Q: What does r²SCAN ΔSCF on r²SCAN+rVV10 geometries give for a surface Ta atom (bonded to 4 N, and to Cl of the adsorbate; 0.7 Å below the adsorbate-free surface's top heavy atom) beside reacted SiCl2 (split into ClSi (on N and Ta) and Cl (on Ta)) on adsorbate-free cubic-phase TaN(100) with structural distortion (coverage 0.65 per nm²) (remark: its lab check passed, but had no case like this; the thin slab distorts; the surface is metastable, as it has a lower form; includes a rearrangement of the slab; the slab is probably too thin, so it may be 0.4 eV off; its calibration, in a metal, may not carry over; other products may be lower)?
A: The core-level Ta 4f7/2 binding energy (from the Fermi level, calibrated to one measured line) is 23.42 eV.